DFT results

At the GGA-PBEsol level, ZrGeSi2O8 [P3m1] (on the lattice of TiGeSi2O8) shows a computed lowest direct bandgap of 4.508 eV.
According to rev-vdW-DF2, Ba₂SnTiO₆ [P4/mmm, #123] (pressure: 4 GPa) has a computed lowest direct bandgap of 2.088 eV.
At the r²SCAN level, Sc3GaO6 [R3] shows a computed lowest direct bandgap of 4.921 eV.
At the GGA-PBE level, InAl₂N₃ [P6₃mc, #186] (shear strain of +3.38% between the [11̄00] and [0001] directions) shows a computed lowest direct bandgap of 1.199 eV.